r2SCAN gives BNi2Zn (space group C2/m, No. 12) (face: (0 0 1), rich: Zn) a surface formation energy of the most stable termination of the (001) facet at the upper limit of the zinc chemical potential of 1.27 J/m² and a (001) work function (most stable termination, Zn-rich limit) of 4.53 eV.